DFT results

Crystal  Symmetry  Theory  Mean atomic volume [A^3/atom]
ordered TaBr2.5Cl1.5  Cm  PBE+D3(BJ)  27
VMoN2  P-3m1  LDA  9
ordered Mg0.2Zn0.8S  Imm2  r²SCAN  20
Ga2AlAs2Sb  P3m1  MACE-MPA-0 (machine-learned potential)  25
Ca3PbI8  P-3m1  r²SCAN+rVV10  41
ordered GaP0.5Sb0.25As0.25  I-4  r²SCAN+D3(BJ)-ATM  23
ordered Mg0.5Hg0.5S  R3m  PBE  25
ordered CdBr0.5Cl1.5  Fmm2  PBE+D3(BJ)  30